First-principles data

formula  space group  system  theory  result
PdNi3B2  Fmm2  +2% uniaxial strain parallel to [100]  r2SCAN  DOS near EF (about ±0.2 eV) 0.530 states/eV per atom; energy relative to the unstrained structure 2.734 meV/atom; uniaxial stress (tension positive) 4.805 GPa
LaFe  Cmcm  -  rSCAN  DOS near EF (about ±0.2 eV) 0.982 states/eV per atom; avg. Fermi velocity vF 3.346 10⁵ m/s; spin polarisation in the vicinity of the Fermi level -24.04 %; highest spin magnetic moment among all atomic sites 2.468 μB